Calculated properties

When C$_{6}$H$_{13}$N$_{3}$O$_{9}$S$_{2}$ (P-1) is calculated with r2SCAN+rVV10, the calculated band gap E$_{g}$ is 3.27 eV.
We ran HSE06 on the cesium zinc oxide Cs$_{4}$ZnO$_{3}$ (P2$_{1}$/c) and found that its calculated band gap E$_{g}$ is 3.24 eV.
When intermetallic CrNi$_{3}$Pd$_{12}$ (P4/mmm) is calculated with r2SCAN, the calculated band gap E$_{g}$ is 0.00 eV.
When the potassium zinc uranium nitride KZnUN$_{3}$ (P2$_{1}$/m) is calculated with r2SCAN, the calculated band gap E$_{g}$ is 1.17 eV.